Simulation summary

ZnAuScY (No. 216) by r2SCAN → interband ε2 (3 eV) 10, interband ε2 (5 eV) 7.8
Sn$_3$Pd$_2$RhSc$_3$ (No. 189) by r2SCAN → interband ε2 (0.5 eV) 1.4, interband ε2 (0.75 eV) 3.8, interband ε2 (1 eV) 14, interband ε2 (1.25 eV) 26, interband ε2 (1.5 eV) 19, interband ε2 (2 eV) 27
BaLaAg2 (P21/m) by r2SCAN → interband ε2 (3 eV) 6.7, interband ε2 (5 eV) 4.5
AuPd$_4$Mg$_5$ (No. 123) by r2SCAN → interband ε2 (3 eV) 6.0, interband ε2 (5 eV) 3.4
Pd9PtSb2 (P4/mmm) by r2SCAN → interband ε2 (0.5 eV) 114, interband ε2 (0.75 eV) 73, interband ε2 (1 eV) 62, interband ε2 (1.25 eV) 46, interband ε2 (1.5 eV) 34, interband ε2 (2 eV) 24
Ag$_4$SeF (No. 11) by r2SCAN → interband ε2 (3 eV) 6.9, interband ε2 (5 eV) 4.7
PtMgLiGe (No. 216) by r2SCAN → interband ε2 (0.5 eV) 13, interband ε2 (0.75 eV) 20, interband ε2 (1 eV) 11, interband ε2 (1.25 eV) 5.3, interband ε2 (1.5 eV) 3.5, interband ε2 (2 eV) 2.0
Mg$_2$Ca (No. 139) by r2SCAN → interband ε2 (0.5 eV) 38, interband ε2 (0.75 eV) 29, interband ε2 (1 eV) 42, interband ε2 (1.25 eV) 25, interband ε2 (1.5 eV) 23, interband ε2 (2 eV) 12
YCuAg2 (Cmcm) by r2SCAN → interband ε2 (0.5 eV) 40, interband ε2 (0.75 eV) 32, interband ε2 (1 eV) 41, interband ε2 (1.25 eV) 29, interband ε2 (1.5 eV) 20, interband ε2 (2 eV) 12
YAuP2 (P4/nmm) by r2SCAN → interband ε2 (0.5 eV) 14, interband ε2 (0.75 eV) 25, interband ε2 (1 eV) 16, interband ε2 (1.25 eV) 14, interband ε2 (1.5 eV) 13, interband ε2 (2 eV) 14
Sc$_2$LaP$_3$ (No. 164) by r2SCAN → interband ε2 (0.5 eV) 1.1, interband ε2 (0.75 eV) 4.4, interband ε2 (1 eV) 11, interband ε2 (1.25 eV) 14, interband ε2 (1.5 eV) 13, interband ε2 (2 eV) 11
NbPdBa$_2$O$_6$ (No. 225) by r2SCAN → interband ε2 (0.5 eV) 17, interband ε2 (0.75 eV) 9.8, interband ε2 (1 eV) 1.9, interband ε2 (1.25 eV) 0.30, interband ε2 (1.5 eV) 0.32, interband ε2 (2 eV) 0.62
AsTe (No. 2) by r2SCAN+rVV10 → interband ε2 (3 eV) 17, interband ε2 (5 eV) 8.7
La4Pt2In5 (P2/m) by r2SCAN → interband ε2 (0.5 eV) 83, interband ε2 (0.75 eV) 53, interband ε2 (1 eV) 37, interband ε2 (1.25 eV) 27, interband ε2 (1.5 eV) 22, interband ε2 (2 eV) 14
IrPtCuGa (F-43m) by r2SCAN → interband ε2 (0.5 eV) 15, interband ε2 (0.75 eV) 19, interband ε2 (1 eV) 25, interband ε2 (1.25 eV) 26, interband ε2 (1.5 eV) 26, interband ε2 (2 eV) 18
InAuMg$_6$ (No. 187) by r2SCAN → interband ε2 (0.5 eV) 100, interband ε2 (0.75 eV) 95, interband ε2 (1 eV) 72, interband ε2 (1.25 eV) 51, interband ε2 (1.5 eV) 37, interband ε2 (2 eV) 19
Pt$_3$B (No. 17) by r2SCAN → interband ε2 (0.5 eV) 77, interband ε2 (0.75 eV) 48, interband ε2 (1 eV) 32, interband ε2 (1.25 eV) 29, interband ε2 (1.5 eV) 25, interband ε2 (2 eV) 20
Pt$_2$Zr$_2$Ca (No. 139) by r2SCAN → interband ε2 (0.5 eV) 35, interband ε2 (0.75 eV) 37, interband ε2 (1 eV) 35, interband ε2 (1.25 eV) 19, interband ε2 (1.5 eV) 16, interband ε2 (2 eV) 11
Au$_6$Sr$_5$Ba (No. 65) by r2SCAN → interband ε2 (3 eV) 5.4, interband ε2 (5 eV) 5.0
GaTb (No. 63) by r2SCAN → interband ε2 (3 eV) 10, interband ε2 (5 eV) 12
GaMgYLa (No. 216) by r2SCAN → interband ε2 (3 eV) 15, interband ε2 (5 eV) 4.5
face-centered cubic cobalt metal by r2SCAN → interband ε2 (0.5 eV) 26, interband ε2 (0.75 eV) 34, interband ε2 (1 eV) 25, interband ε2 (1.25 eV) 21, interband ε2 (1.5 eV) 20, interband ε2 (2 eV) 20
Ca3AgSn12 (P4/mmm) by r2SCAN → interband ε2 (3 eV) 7.1, interband ε2 (5 eV) 4.7
Al$_2$Ga$_4$Y$_3$ (No. 12) by r2SCAN → interband ε2 (0.5 eV) 20, interband ε2 (0.75 eV) 11, interband ε2 (1 eV) 9.1, interband ε2 (1.25 eV) 14, interband ε2 (1.5 eV) 21, interband ε2 (2 eV) 14
HfY$_2$N$_3$ (No. 139) by r2SCAN → interband ε2 (3 eV) 2.1, interband ε2 (5 eV) 5.1
Sc3Rh2Ga9 (Immm) by r2SCAN → interband ε2 (0.5 eV) 26, interband ε2 (0.75 eV) 25, interband ε2 (1 eV) 34, interband ε2 (1.25 eV) 28, interband ε2 (1.5 eV) 36, interband ε2 (2 eV) 28
Al$_4$NiCa (No. 63) by r2SCAN → interband ε2 (0.5 eV) 54, interband ε2 (0.75 eV) 47, interband ε2 (1 eV) 36, interband ε2 (1.25 eV) 34, interband ε2 (1.5 eV) 25, interband ε2 (2 eV) 22
CuPt$_6$Mn (No. 225) by r2SCAN → interband ε2 (3 eV) 12, interband ε2 (5 eV) 5.3
Pd$_3$Mg$_2$Si$_2$ (No. 160) by r2SCAN → interband ε2 (0.5 eV) 66, interband ε2 (0.75 eV) 38, interband ε2 (1 eV) 22, interband ε2 (1.25 eV) 17, interband ε2 (1.5 eV) 17, interband ε2 (2 eV) 7.7
NiCr$_3$ (No. 65) by r2SCAN → interband ε2 (3 eV) 25, interband ε2 (5 eV) 11
AuCoSe$_2$ (No. 11) by r2SCAN → interband ε2 (3 eV) 8.6, interband ε2 (5 eV) 7.6
Sc2SbTe (P63/mmc) by r2SCAN+rVV10 → interband ε2 (0.5 eV) 8.6, interband ε2 (0.75 eV) 17, interband ε2 (1 eV) 14, interband ε2 (1.25 eV) 12, interband ε2 (1.5 eV) 9.5, interband ε2 (2 eV) 8.9